1. Pca2_1 HfO2 (011) slab in vacuum (16 cation layers), polar c axis, bare surfaces, positive and negative faces defined by the polarization before relaxation: one-shot HSE06 on r2SCAN+rVV10 orbitals and geometries (remark: not checked against measurements) energy of the crystal that it was cut from relative to the bulk monoclinic (P21/c) phase 71.9 meV per cation
2. Pca2_1 ZrO2 (111) slab in vacuum (5 cation layers), polar axis c, with 1 × (O²⁻ added on the positive face and O²⁻ taken off on the negative face) per 46 Å² cell: PBEsol on r2SCAN+rVV10 geometries (remark: not checked against measurements) energy of the crystal that it was cut from relative to the bulk monoclinic (P21/c) phase 52.3 meV per cation, vacuum level at the polarization's positive face minus that at its negative face 0.17 eV